1. La3MgGa2 (P-3m1): r²SCAN occupation n_5d per La atom 2.3, centre of gravity of the occupied La 5d states with respect to the Fermi energy -1.53 eV, occupation n_4f per La atom 0.1, centre of gravity of the occupied La 4f states with respect to the Fermi energy -0.85 eV, occupation n_4s per Ga atom 1.2, centre of gravity of the occupied Ga 4s states with respect to the Fermi energy -5.78 eV
2. Tl3SmY2Se6 (C2/m): r²SCAN+rVV10 electron effective mass 0.77 m_e
3. CeIrSi (P213): r²SCAN plasma frequency 1.75 eV, √⟨v_F²⟩ 2.19 ×10⁵ m/s, product of electrical resistivity ρ and carrier mean free path λ 40.1 ×10⁻¹⁶ Ω m²
4. monoclinic lead(II) phosphate (C2/c): r²SCAN+rVV10 me* (21° from [10−1]) 0.54 m_e, electron m* (∥ b) 1.1 m_e, effective electron mass m*e (∥ [101]) 1.7 m_e
5. Ca2ZnN2 (I4/mmm): r²SCAN electron density-of-states effective mass 4.9 m_e, effective DOS Nc (T = 300 K) 2.7e+20 cm⁻³, E_CB2 − E_CB1 2.87 eV, hole mass 1.1 m_e, m*_DOS,h 2.1 m_e, effective density of states for holes at room temperature 7.7e+19 cm⁻³
6. TiCuAs2 (P4/nmm): r²SCAN electric field gradient Vzz at Ti -0.82 ×10²¹ V/m², η of the EFG at Ti 0.00, abs(CQ) for Ti 4.89 MHz, highest-frequency Ti NQR line 1.05 MHz, electric field gradient Vzz at Cu 0.89 ×10²¹ V/m², η of the EFG at Cu 0.00
7. C13H12ClNO3S (P-1): r²SCAN+rVV10 electron effective mass 15.00 m_e
8. Hf4GaBi (I422): r²SCAN reflectance (λ = 450 nm) 47 %, reflectance (λ = 550 nm) 45 %, reflectance (λ = 633 nm) 46 %, reflectance (λ = 650 nm) 47 %
9. BaRhSb (P213): r²SCAN+rVV10 (remark: metallic, and in good metals electrons carry most of the heat) Pugh's ratio B/G 3.35, compressional wave velocity 3.60 km/s, transverse speed of sound 1.66 km/s, average elastic wave velocity vm 1.87 km/s, Debye temp. 182 K, amorphous limit of the lattice thermal conductivity 0.41 W/m·K
10. PbNiCo3O8 (C2/m): r²SCAN+U E_f -1.07 eV per atom
11. CaHfTeO6 (P-31c): r²SCAN shifted to the HSE06 gap long-wavelength index of refraction 1.85, ε∞ 3.41, n(589 nm) 1.87, optical anisotropy Δn in the long-wavelength limit 0.103, birefringence (λ = 589 nm) 0.110, Abbe's number 45
12. Y5SnS4 (I4/m): r²SCAN imaginary part of the interband dielectric function at 3 eV 6.7, imaginary part of the interband dielectric function at 5 eV 5.5
13. PrCoAl4 (Pmma): r²SCAN unscreened intraband plasma energy 1.99 eV, smallest eigenvalue of the unscreened plasma frequency tensor 1.81 eV, lowest bulk plasmon energy 14.81 eV, solar absorptance of an opaque sample 43 %, luminous transmittance of a 10 nm thick film 20 %, spectral width of the hyperbolic regime 0.00 eV
14. Ti2AlO (P63/mmc): r²SCAN 3d-projected local density of states at the Fermi level per eV per titanium atom 1.03, 3p-projected local density of states at the Fermi level per eV per aluminum atom 0.084, 2p-projected local density of states at the Fermi level per eV per oxygen atom 0.15
15. Pd5SnSe (P4/mmm): r²SCAN average Bader volume of Pd 16.8 Å^3, average Bader volume of Sn 15.7 Å^3, average Bader volume of Se 17.0 Å^3
16. Y3Pd2Zn (P-3m1): r²SCAN shear modulus 31.5 GPa, Young modulus 84.1 GPa, Poisson's ratio ν 0.34, D_calc 6.92 g/cm3, bulk modulus −V(∂P/∂V) 85.0 GPa, elastic anisotropy (universal index) 0.00
17. Cu8Au2Si (C2/m): r²SCAN average Bader charge of Cu 0.12 e, average Bader charge of Au -0.49 e, average Bader charge of Si 0.06 e
18. Cs3GeF7 (P4/mbm): r²SCAN average Bader volume of Cs 34.6 Å^3, average Bader volume of Ge 5.4 Å^3, average Bader volume of F 15.6 Å^3
19. Ti6PdAu (Pm-3): r²SCAN E_f -0.36 eV per atom
20. RaTl3 (P63/mmc): r²SCAN spectral width of the hyperbolic regime 0.00 eV, average interband ε₂ between 800 and 2500 nm 33
21. C38H30Ge2O2Pt (P-1): HSE06 calculated energy band gap 2.31 eV
22. Na4Sc3SbSe8 (R-3m): r²SCAN E_f -1.56 eV per atom
23. CsBa2Nb3O10 (P4/mmm): r²SCAN average Bader volume of Cs 34.9 Å^3, average Bader volume of Ba 20.9 Å^3, average Bader volume of Nb 9.5 Å^3, average Bader volume of O 14.4 Å^3
24. La2NiPt3Ga4 (P-4m2): r²SCAN volume 19.1 A^3/atom